Q: What does WC give for La4Zn4Al3In in Pm, No. 6?
A: The density of states N(E) averaged over approximately E_F ± 0.4 eV is 0.620 states/eV per atom.

In the lab, undoped Sb2S3 (orthorhombic, Pnma) shows a band gap of 1.7 eV (300 K).
Q: What does r2SCAN+rVV10 give for Mo substituting for Sb (5-fold site) in stibnite Sb2S3 in Pnma (1 in 16)?
A: The computed largest spacing between adjacent energy levels near the Fermi level is 0.772 eV and the computed E_LUMO − E_HOMO is 0.772 eV.

Q: What does LDA give for MgZn4Se5 in I-4, No. 82?
A: The computed direct band gap is 1.202 eV.

Task: estimate the r2SCAN+SOC result for Pb substituting for Ga (next to 3 Cu and 3 Ni) in Zr2Ni3CuGa2 in P3m1 (1 in 8) (remark: doubtful: it includes the strain energy of another functional's geometry).
Answer: ΔE_sub 1.43 eV

Task: estimate the r2SCAN result for the Se_Te defect (next to 3 Hg and 1 Zn) in HgZnTe2 in Pmn21, No. 31 (1 in every 16 substituted).
Answer: unit-cell parameter a 4.452 angstrom, lattice parameter b 8.927 angstrom, unit-cell parameter c 6.323 angstrom, average distance from the dopant site to its 4 nearest neighbors 2.650 angstrom and volume change per atom -1.172 %

Q: What does HSE06 give for a (10-10)-oriented film of FePt2 (≈13 Å thick, Fe → Mn substitution at the outermost Fe sites)?
A: The net spin moment is 1.50 μB per atom.

Task: estimate the optB88-vdW result for the HgZn2O3 (010) surface in Fdd2, No. 43 (film thickness 10.2 Å).
Answer: VBM depth below vacuum 5.28 eV

Task: estimate the r2SCAN+SOC result for the (100) surface of BaRhIrSn2 in I-4m2 (6.7 Å film).
Answer: surface formation energy 1.07 J/m²

Task: estimate the WC result for the TiMo2Al (110) surface in F-43m, No. 216 (film thickness 11.0 Å).
Answer: computed electronic band gap 0.00 eV

Q: What does r2SCAN give for the Ru4Ir4Ni (001) surface in I4/mmm, No. 139 (film thickness 7.5 Å)?
A: The surface formation energy is 3.13 J/m².

Task: estimate the r2SCAN+SOC result for BaMoO3 in P63/mmc, No. 194.
Answer: density of states N(E) averaged over approximately E_F ± 0.4 eV 0.367 states/eV per atom

Task: estimate the r2SCAN+rVV10 result for Mo substituting for Re (7-fold site) in ReI3 in P21/m (1 in 6).
Answer: computed largest spacing between adjacent energy levels near the Fermi level 0.423 eV and computed E_LUMO − E_HOMO 0.243 eV

Q: What does r2SCAN+rVV10 give for Hf substituting for Nb in CrTi2NbN4 in P2/m (1 in 4)?
A: The density of states N(E) averaged over approximately E_F ± 0.4 eV is 0.374 states/eV per atom, the spin polarisation of the electronic states near the Fermi level is 1.28 %, the total magnetization of the cell is 9.022 μB and the highest spin moment of any atom is 2.331 μB.

Q: What does HSE06 give for the (11-20) surface of CsSrSbBr6 in P312 (11.4 Å film) (remark: doubtful: the cells may differ in a second way, such as a distortion that only some of them made, so their differences needn't come from the stated change)?
A: The VBM depth below vacuum is 7.11 eV.

Q: What does r2SCAN give for the V7W2Mo2 (100) surface in C2/m, No. 12 (film thickness 5.4 Å)?
A: The average nearest-neighbour interatomic distance is 2.480 angstrom, the extent of the slab's atomic coordinates along the surface normal is 4.689 angstrom and the minimum nearest-neighbour distance is 2.441 angstrom.

Q: What does HSE06 give for Sr2SnO2S2 in C2/m?
A: The minimum nearest-neighbour distance is 1.972 angstrom.